First-principles data

HSE06 ΔSCF on r²SCAN+rVV10 geometries predicts that a surface Zr atom (bonded to 6 O, and to N of the adsorbate; 0.9 Å below the adsorbate-free surface's top heavy atom) beside intact adsorbed trisilylamine on clean monoclinic ZrO₂(1̄11) slab (surface coverage 0.75 nm⁻²) (remark: its lab check passed, but had no case like this; its calibration, in a metal, may not carry over; at best metastable, as a reacted form is lower; less sure for a transition metal in a compound) has a core-level Zr 3d5/2 binding energy (from the vacuum level of the adsorbate-free surface, calibrated to one measured line) of 186.69 eV.
PBEsol ΔSCF on r²SCAN+rVV10 geometries predicts that a Zr atom (in Cl3Zr; bonded to 3 Cl, and to 2 F of the surface) of reacted ZrCl4 (split into Cl3FZr (with F from the slab, on F) and Cl (on Si)) on F–Si(111) (one Si–F bond per top-layer atom) (surface coverage 0.87 nm⁻²) (remark: its lab check passed, but had no case like this; an idealized termination; its calibration, in a metal, may not carry over; other products may be lower; less sure, as electrons probably drifted into a level that the hole pulls down; less sure for a transition metal in a compound) has a core-level Zr 3d5/2 binding energy (from the vacuum level of the adsorbate-free surface, calibrated to one measured line) of 188.33 eV.
PBEsol ΔSCF on r²SCAN+rVV10 geometries gives a Zr atom (in C8H26N4Zr; bonded to 4 N, and to 2 O of the surface) of reacted Zr(NMe2)4 (turned into C8H26N4Zr (with H2 from the slab, on O)) on hydroxylated m-HfO₂(001) at a bridging OH coverage of 7.6 nm⁻² (surface coverage 0.95 nm⁻²) (remark: its lab check passed, but had no case like this; its calibration, in a metal, may not carry over; other products may be lower; less sure for a transition metal in a compound) a core-level Zr 3d5/2 binding energy (from the vacuum level of the adsorbate-free surface, calibrated to one measured line) of 186.04 eV.
PBEsol ΔSCF on r²SCAN+rVV10 geometries predicts that a Zr atom (in a molecule with no bond to the surface; bonded to 3 N and 5 C) of intact adsorbed ZrCp(NMe2)3 on α-cristobalite SiO₂(101) surface with 2.4 OSi(CH3)3 and 2.4 OH groups per nm² (surface coverage 0.61 nm⁻²) (remark: its lab check passed, but had no case like this; one of several forms of this termination; its calibration, in a metal, may not carry over; less sure for a transition metal in a compound) has a core-level Zr 3d5/2 binding energy (from the vacuum level of the adsorbate-free surface, calibrated to one measured line) of 184.43 eV.
r²SCAN ΔSCF on r²SCAN+rVV10 geometries predicts that a Zr atom (in ClZr; bonded to Cl, and to 3 O of the surface) of the adsorbed product of the step O-H* + (O)2ZrCl2* → (O)3ZrCl* + HCl (earlier: ZrCl4 binds at O-H and loses Cl as HCl, then the grafted group loses Cl as HCl to another O-H) on hydroxylated (0001) surface of α-Al₂O₃ with a bridging OH density of 15.3 nm⁻² (surface coverage 0.73 nm⁻²) (remark: its lab check passed, but had no case like this; its calibration, in a metal, may not carry over; the product may have lower forms; less sure for a transition metal in a compound) has a core-level Zr 3d5/2 binding energy (from the vacuum level of the adsorbate-free surface, calibrated to one measured line) of 185.47 eV.